First-principles data

At the r2SCAN+rVV10//rev-vdW-DF2 level, the (1 0 1) surface plane of tetragonal Al₂Cu in I4/mcm, #140 (outer planes as cut: Al/Al/Cu/Al at depths of 0.0/1.2/1.5/1.9 Å, axes: 6.0 × 6.0 × 4.9 Å) (remark: not checked against measurements) shows an E_vac − EF of 4.14 eV. At the RPBE//rev-vdW-DF2 level, the (101̄0) surface plane of hexagonal Al₅W in P6₃22, #182 (outer planes as cut: Al3W/Al4/Al3W/Al2 at depths of 0.0/1.4/2.9/4.2 Å) (remark: not checked against measurements) shows an E_vac − EF of 4.02 eV. In experiments on Pd2Si (P-62m), the work function is 5.1 eV (approximate mid-value of reported values). At the optB88-vdW//rev-vdW-DF2 level, the (10-10) surface of Pd2Si in P-62m (outer planes as cut: Pd2Si/Pd/Si/Pd at depths of 0.0/1.5/1.9/2.2 Å) (remark: not checked against measurements) shows an E_vac − EF of 4.89 eV. According to rev-vdW-DF2, the (1 0 3) surface plane of tetragonal TiAl₃ in I4/mmm, #139 (outer planes as cut: Ti/Al/Al/Al at depths of 0.0/0.6/1.1/1.7 Å, axes: 3.8 × 3.8 × 8.6 Å) (remark: not checked against measurements) has an E_vac − EF of 3.54 eV. At the GGA-PBEsol level, the (3 2 1̄) facet of WSi₂ (C11b structure, unreconstructed, vicinal to (110), third lowest-energy edge termination in PBEsol at midway chemical potentials, whose least coordinated atom is W with 5 neighbours, with 1 fewer Si atom per period than the crystal and its terraces would have) (remark: not checked against measurements) shows an E_vac − EF of 4.10 eV. According to GGA-PBEsol, Cu(111) with Mo in a quarter of its top layer (remark: the added element's arrangement is assumed) has an E_vac − EF of 4.72 eV. According to GGA-PBEsol, brittle cleavage along a (0001) sheet of Ru solutes occupying Co lattice sites in hexagonal Co in P6₃/mmc, #194 (Ru coverage 4.78 atoms nm⁻² or 1 per 4 primitive 1×1 cells, no net cell charge, cleavage through a 1.98 Å interlayer gap, Ru on the relaxed free surface after separation) has an E_vac − EF (of the face with Ru) of 5.23 eV. According to r²SCAN, cleavage through a sheet of Ta on Al sites in the (111) plane of Al in Fm-3m (3.63 Ta per nm² or 1 per 4 primitive cells of the plane, neutral cell, cut between atomic planes 2.30 Å apart, with Ta on the relaxed surface after cleaving) has an E_vac − EF (of the face with Ta) of 4.16 eV.